| Formula | Space group | System | Method | Remark | Result |
|---|---|---|---|---|---|
| monoclinic Ba3Pd2Zn4 | C2/m, No. 12 | - | HSE06 | - | electronic density of states near the Fermi level (within about 0.2 eV) 0.546 states/eV per atom |
| trigonal Ga2SiGeO6 | P31m, No. 157 | - | MACE-MPA-0 (machine-learned potential) | - | mean atomic volume 12.5 Å^3/atom |
| Ga4NP2Sb | Pmm2 | neutral Sb vacancy, 32-atom cell, from the pure elements | optPBE-vdW | doubtful: it includes the strain energy of another functional's geometry | formation energy -0.88 eV |
| tetragonal CsKS(100) | P4/nmm, No. 129 | 15.1 Å thick | r2SCAN | - | E_vac − E_VBM 3.04 eV |